DFT results

At the PET-OMat-S (machine-learned potential) level, Co3NiAl4 (space group R3, #146) shows a shear modulus (Hill average) of 68.50 GPa, a Young's modulus (Hill average) of 179.2 GPa, an elastic constant C11 of 241.1 GPa, an elastic constant C12 of 113.2 GPa, an elastic constant C13 of 110.5 GPa and an elastic constant C33 of 249.7 GPa.

At the PET-OMat-S (machine-learned potential) level, Ti2VPt (space group Fm-3m) shows a shear modulus (Hill average) of 51.22 GPa, a Young's modulus (Hill average) of 138.4 GPa, an elastic constant C11 of 227.7 GPa, an elastic constant C12 of 118.2 GPa, an elastic constant C44 of 48.98 GPa and a Poisson's ratio (Hill average) of 0.351.